Calculated properties

| Formula | Space group | Theory | Result |
|---|---|---|---|
| CoGeO₃ | P-31c | r²SCAN+U | crystallographic density D_x 5.96 g/cc; energy relative to the most stable decomposition products 39 meV atom⁻¹ |
| Cs₂Zn₃N₂S | Cc | r²SCAN | crystallographic density D_x 4.32 g/cc; energy relative to the most stable decomposition products 54 meV atom⁻¹; cohesive energy 2.72 eV per atom |